Q: What does DFT-r2SCAN give for SrCaPd$_2$O$_6$ in Amm2?
A: The mean nearest-neighbour (NN) distance of strontium for a coordination number of 8 is 2.524 Å.

Q: What does DFT-r2SCAN give for BaSr$_5$Si$_2$O$_{10}$ in Fmm2?
A: The mean nearest-neighbour (NN) distance of strontium for a coordination number of 8 is 2.727 Å.

Q: What does DFT-r2SCAN give for BaSrCu$_4$O$_6$ in C2/m?
A: The mean nearest-neighbour (NN) distance of strontium for a coordination number of 8 is 2.683 Å and the mean nearest-neighbour (NN) distance of barium for a coordination number of 8 is 2.747 Å.

Q: What does DFT-HSE06 give for ordered Sr$_{0.75}$Ca$_{0.25}$O$_2$ in P2?
A: The mean nearest-neighbour (NN) distance of strontium for a coordination number of 8 is 2.543 Å and the mean nearest-neighbour (NN) distance of calcium for a coordination number of 8 is 2.450 Å.

Q: What does DFT-r2SCAN give for BaSrZn4O6 in C2/m?
A: The mean nearest-neighbour (NN) distance of strontium for a coordination number of 8 is 2.740 Å and the mean nearest-neighbour (NN) distance of barium for a coordination number of 8 is 2.766 Å.

Task: estimate the DFT-HSE06 result for ordered Sr$_{0.5}$Ca$_{0.5}$O$_2$ in P2/c.
Answer: mean nearest-neighbour (NN) distance of strontium for a coordination number of 8 2.531 Å and mean nearest-neighbour (NN) distance of calcium for a coordination number of 8 2.431 Å